[r2SCAN] MoCr₂ (No. 227), Co dopant on a Cr site, 1 in 16: substitution energy = -0.21 eV
[r2SCAN] Sc₆Ru₅Ag (No. 71): unit-cell parameter a = 4.572 angstrom, length of lattice vector b = 6.485 angstrom, unit-cell edge length c = 13.62 angstrom, ρ = 7.261 g/cm³, ⟨dNN⟩ = 2.750 angstrom, smallest interatomic separation = 2.738 angstrom
[HSE06] IrRh2CoAl4 (R-3m), (10-10) surface, 6.0 Å film: magnetic moment per atom = 0.18 Bohr magnetons per atom
[rVV10] Pt₃NiSe₈ (No. 166): density of states within about 0.4 eV of the Fermi energy = 0.291 states/eV per atom